Calculated properties

YScInN3 (P2/m)
functional: LDA
remark: doubtful: it includes the strain energy of another functional's geometry
ΔE_f: -1.4 eV/atom

ZnCd3SSeTe2 (Cm)
functional: r2SCAN+D3(BJ)
remark: doubtful: it includes the strain energy of another functional's geometry
ΔE_f: -0.6 eV/atom

C1 Ge2 (I-4m2, #119)
functional: PBEsol
ΔE_f: 0.5 eV/atom

LiZnNO4 (I-4)
functional: SevenNet-l3i5+D3(BJ) (machine-learned potential)
ΔE_f: -0.9 eV/atom